Calculated properties

We ran DFT-r2SCAN on Ba₉PdPt₃ (space group P2₁/m) and found that its mean Bader charge (Ba) is 0.84 e, its mean Bader charge (Pd) is -1.74 e and its mean Bader charge (Pt) is -1.95 e.